DFT results

With transition-state theory on r2SCAN+rVV10, we obtain for a single Ni adatom on the Ta(100) surface (remark: this method missed its lab check on barriers) a rate per path of hopping in the easiest direction (25 °C) of 1.1e-10 s⁻¹, a rate per path of hopping in the easiest direction (100 °C) of 3.6e-06 s⁻¹, a rate per path of hopping in the easiest direction (250 °C) of 0.52 s⁻¹ and a rate per path of hopping in the easiest direction (400 °C) of 370 s⁻¹.
Calculations on an Al atom (bonded to 3 C, and to O of the surface) of intact adsorbed AlMe3 on OH-terminated anatase TiO2(001) (4.7 terminal OH nm⁻²) (adsorbed at an areal density of 0.78/nm²) with PBEsol ΔSCF on r2SCAN+rVV10 geometries (remark: its lab check passed, but had no case like this; the real surface's full reconstruction is left out; its calibration, in a metal, may not carry over; at best metastable, as a reacted form is lower) yield a core-level Al 2p3/2 binding energy (from the vacuum level of the adsorbate-free surface, calibrated to one measured line) of 77.31 eV.
With rev-vdW-DF2, we obtain for an ordered monolayer of the alcohol C18H38O (R-OH → RO* + H*, R = octadecyl, H* on a surface anion) on uncoated rutile-phase GeO2(110) (areal density 4.2 nm⁻², 3-molecule supercell) (remark: not checked against measurements; sensitive to the slab's thickness; protons moved, so the layer isn't quite the equation's product) a reaction energy per molecule (from the uncoated surface and the gas, negative if favourable) of -2.71 eV and a reaction energy per area (from the uncoated surface and the gas, negative if favourable) of -11.4 eV/nm².
Calculations on a Ga atom (bonded to 4 O; 3.45 Å from the defect) at an O vacancy (charge 0; the missing O was bonded to 1 In and 2 Zn; nearest metals Zn at 1.6 Å, In at 1.6 Å, Zn at 1.9 Å, Ga at 3.4 Å and Ga at 3.6 Å) in amorphous 1:2:1 indium-gallium-zinc oxide with HSE06 on r2SCAN geometries (remark: such values missed their lab check; a learned potential made the glass) yield a quadrupole coupling C_Q of ⁷¹Ga of 23.0 MHz.